Computed values

We ran HSE06 + spin-orbit coupling on CB electrons in orthorhombic CaBi2O4 in Imma, #74 and found that its peak τ-scaled power factor σS²/τ at 300 K is 9.4 ×10¹⁰ W/(m K² s), its peak τ-scaled power factor σS²/τ at 600 K is 20 ×10¹⁰ W/(m K² s) and its peak τ-scaled power factor σS²/τ at 900 K is 25 ×10¹⁰ W/(m K² s). When positive charge carriers (holes) in orthorhombic cobalt monoboride in Pnma, #62 is calculated with r2SCAN + spin-orbit coupling (remark: The undoped crystal's own electrons and holes change the coefficient by 10 μV/K or more up to 10²¹ per cm³ at 300 K, up to 10²¹ at 600 K and up to 10²¹ at 900 K, and the second set's often at heavier doping and lower temperature too. Those values, of which some even have their sign reversed, hang on the overlap, and on giving electrons and holes the same relaxation time. r2SCAN can close a real gap. HSE06 gives these bands a gap of 0.11 eV), the peak τ-scaled power factor σS²/τ at 300 K is 18 ×10¹⁰ W/(m K² s), the peak τ-scaled power factor σS²/τ at 600 K is 16 ×10¹⁰ W/(m K² s) and the peak τ-scaled power factor σS²/τ at 900 K is 2.6 ×10¹⁰ W/(m K² s). When positive charge carriers (holes) in rhombohedral double perovskite Ba2BiSbO6 is calculated with r2SCAN + spin-orbit coupling, the peak τ-scaled power factor σS²/τ at 300 K is 27 ×10¹⁰ W/(m K² s), the peak τ-scaled power factor σS²/τ at 600 K is 51 ×10¹⁰ W/(m K² s) and the peak τ-scaled power factor σS²/τ at 900 K is 67 ×10¹⁰ W/(m K² s). We ran HSE06 on holes in HoH3 in P-3c1 and found that its peak τ-scaled power factor σS²/τ at 300 K is 2.4 ×10¹⁰ W/(m K² s), its peak τ-scaled power factor σS²/τ at 600 K is 6.8 ×10¹⁰ W/(m K² s) and its peak τ-scaled power factor σS²/τ at 900 K is 12 ×10¹⁰ W/(m K² s). We ran r2SCAN + spin-orbit coupling on electrons in Na2ZnSi2O6 in Fdd2 and found that its peak τ-scaled power factor σS²/τ at 300 K is 2.9 ×10¹⁰ W/(m K² s), its peak τ-scaled power factor σS²/τ at 600 K is 8.0 ×10¹⁰ W/(m K² s) and its peak τ-scaled power factor σS²/τ at 900 K is 15 ×10¹⁰ W/(m K² s). We ran r2SCAN + spin-orbit coupling on positive charge carriers (holes) in monoclinic Zn2MoO4(SeO3) in P2_1, #4 (remark: The holes are so heavy that they may hop rather than move in bands, which the calculation assumes) and found that its peak τ-scaled power factor σS²/τ at 300 K is 9.5 ×10¹⁰ W/(m K² s), its peak τ-scaled power factor σS²/τ at 600 K is 11 ×10¹⁰ W/(m K² s) and its peak τ-scaled power factor σS²/τ at 900 K is 10 ×10¹⁰ W/(m K² s). When CB electrons in orthorhombic BaSr2As4 in Fdd2, #43 is calculated with r2SCAN + spin-orbit coupling (remark: The undoped crystal's own electrons and holes change the coefficient by 10 μV/K or more up to 10¹⁹ per cm³ at 900 K, and the second set's often at heavier doping and lower temperature too. Those values hang on the gap, and on giving electrons and holes the same relaxation time. r2SCAN usually makes a gap too narrow. HSE06 gives these bands a gap of 1.11 eV), the maximum power factor divided by relaxation time at 300 K with a Seebeck coefficient magnitude of at least 100 μV/K is 4.6 ×10¹⁰ W/(m K² s) and the maximum power factor divided by relaxation time at 600 K with a Seebeck coefficient magnitude of at least 100 μV/K is 16 ×10¹⁰ W/(m K² s). We ran r2SCAN + spin-orbit coupling on positive charge carriers (holes) in monoclinic ZnBeSe2 in Cm, #8 and found that its maximum power factor divided by relaxation time at 300 K with a Seebeck coefficient magnitude of at least 100 μV/K is 5.7 ×10¹⁰ W/(m K² s) and its maximum power factor divided by relaxation time at 600 K with a Seebeck coefficient magnitude of at least 100 μV/K is 24 ×10¹⁰ W/(m K² s). We ran r2SCAN + spin-orbit coupling on positive charge carriers (holes) in monoclinic Ba2Zn2P2O in C2/m, #12 (remark: The undoped crystal's own electrons and holes change the coefficient by 10 μV/K or more up to 10¹⁸ per cm³ at 900 K, and the second set's often at heavier doping and lower temperature too. Those values hang on the gap, and on giving electrons and holes the same relaxation time. r2SCAN usually makes a gap too narrow. HSE06 gives these bands a gap of 1.61 eV) and found that its peak τ-scaled power factor σS²/τ at 300 K is 21 ×10¹⁰ W/(m K² s), its peak τ-scaled power factor σS²/τ at 600 K is 43 ×10¹⁰ W/(m K² s) and its peak τ-scaled power factor σS²/τ at 900 K is 60 ×10¹⁰ W/(m K² s). When CB electrons in MoSi2-type OsAl2 is calculated with r2SCAN + spin-orbit coupling (remark: The undoped crystal's own electrons and holes change the coefficient by 10 μV/K or more up to 10¹⁹ per cm³ at 600 K and up to 10²⁰ at 900 K, and the second set's often at heavier doping and lower temperature too. Those values, of which some even have their sign reversed, hang on the gap, and on giving electrons and holes the same relaxation time. HSE06 gives these bands a gap of 1.05 eV), the peak τ-scaled power factor σS²/τ at 300 K is 24 ×10¹⁰ W/(m K² s), the peak τ-scaled power factor σS²/τ at 600 K is 70 ×10¹⁰ W/(m K² s) and the peak τ-scaled power factor σS²/τ at 900 K is 110 ×10¹⁰ W/(m K² s). When CB electrons in trigonal praseodymium oxysulfide in P-3m1, #164 is calculated with HSE06, the peak τ-scaled power factor σS²/τ at 300 K is 6.5 ×10¹⁰ W/(m K² s), the peak τ-scaled power factor σS²/τ at 600 K is 17 ×10¹⁰ W/(m K² s) and the peak τ-scaled power factor σS²/τ at 900 K is 32 ×10¹⁰ W/(m K² s). We ran r2SCAN + spin-orbit coupling on CB electrons in trigonal CaPdSeO6 in P312, #149 and found that its peak τ-scaled power factor σS²/τ at 300 K is 16 ×10¹⁰ W/(m K² s), its peak τ-scaled power factor σS²/τ at 600 K is 26 ×10¹⁰ W/(m K² s) and its peak τ-scaled power factor σS²/τ at 900 K is 27 ×10¹⁰ W/(m K² s). When electrons in MgGa2SiN4 in I-42m is calculated with HSE06 + spin-orbit coupling, the peak τ-scaled power factor σS²/τ at 300 K is 2.2 ×10¹⁰ W/(m K² s), the peak τ-scaled power factor σS²/τ at 600 K is 7.3 ×10¹⁰ W/(m K² s) and the peak τ-scaled power factor σS²/τ at 900 K is 16 ×10¹⁰ W/(m K² s). When CB electrons in monoclinic Ca2VN3 in C2/c, #15 is calculated with r2SCAN + spin-orbit coupling, the peak τ-scaled power factor σS²/τ at 300 K is 12 ×10¹⁰ W/(m K² s), the peak τ-scaled power factor σS²/τ at 600 K is 21 ×10¹⁰ W/(m K² s) and the peak τ-scaled power factor σS²/τ at 900 K is 26 ×10¹⁰ W/(m K² s). When positive charge carriers (holes) in cubic V3Zn2N in P4_132, #213 is calculated with r2SCAN + spin-orbit coupling (remark: The undoped crystal's own electrons and holes change the coefficient by 10 μV/K or more up to 10²¹ per cm³ at 300 K, up to 10²¹ at 600 K and up to 10²¹ at 900 K, and the second set's often at heavier doping and lower temperature too. Those values, of which some even have their sign reversed, hang on the overlap, and on giving electrons and holes the same relaxation time. r2SCAN can close a real gap. HSE06 gives these bands no gap), the peak τ-scaled power factor σS²/τ at 300 K is 0.15 ×10¹⁰ W/(m K² s), the peak τ-scaled power factor σS²/τ at 600 K is 0.45 ×10¹⁰ W/(m K² s) and the peak τ-scaled power factor σS²/τ at 900 K is 2.3 ×10¹⁰ W/(m K² s). When positive charge carriers (holes) in monoclinic tin(II) phosphite in Cc, #9 is calculated with HSE06 + spin-orbit coupling, the peak τ-scaled power factor σS²/τ at 300 K is 7.3 ×10¹⁰ W/(m K² s), the peak τ-scaled power factor σS²/τ at 600 K is 17 ×10¹⁰ W/(m K² s) and the peak τ-scaled power factor σS²/τ at 900 K is 26 ×10¹⁰ W/(m K² s).